Calculated properties

Crystal; Case; Functional; Remark; Atom-to-midplane distance of the sheet [Å]
single Nb atom on freestanding 1T-PtSe₂ monolayer with two Se vacancies at nearest sites on opposite faces; where it lands; r2SCAN+rVV10; this method missed its lab check; 0.62